Calculated properties

| crystal | space group | case | method | remark | result |
|---|---|---|---|---|---|
| BaAu2BiSb | P4/nmm | - | r2SCAN meta-GGA | - | formation energy from the elements -0.65 eV/atom |
| BiSr4Li4Sb3 | I4mm | - | r²SCAN+rVV10 | doubtful | electron effective mass m* 0.53 m0 |
| alpha-diplatinum silicide | - | Bi_{Pt}, 1-in-32 replacement | r2SCAN meta-GGA | - | cell length a 3.960 Å; unit-cell parameter c 6.035 Å; doped-site bond distance d_avg, averaged over the 10 nearest neighbours 2.842 Å; per-atom volume change ΔV/V0 2.062 % |
| AuPdSc2 | P4/mmm | Lu_{Sc}, 1-in-16 replacement | HSE06 hybrid DFT | - | substitution energy E_sub 0.03 eV |